We ran r²SCAN+rVV10 on a surface Hf atom (bonded to 6 O, and to C of the adsorbate; 0.8 Å below the adsorbate-free surface's top heavy atom) beside reacted AlEt3 (split into C4H10Al (on Hf and O) and C2H5 (on Hf)) on pristine (001) facet of m-HfO2 (coverage 0.95 per nm²) (remark: the surface is metastable, as it has a lower form; other products may be lower) and found that its shortest Hf-O bond distance is 2.02 angstrom, its maximum Hf–O bond length is 2.43 angstrom and its r(Hf_surf–C_ads) is 2.60 angstrom.